formula; case; theory; remark; transition level above valence band of amorphous InGaZnO4 (+4/+1) [eV]; transition level above valence band of amorphous InGaZnO4 (+4/0) [eV]
N_O substitutional defect near the amorphous SiO2–amorphous InGaZnO4 interface, model 2; 1.5 Å into the amorphous InGaZnO4 from interface 1; r²SCAN; "one site in one model; the glass itself may hold the carrier; the defect moves or rebonds away from this site; an unsure charge correction; the same calculation in HSE06 missed its lab check"; 0.97; 0.97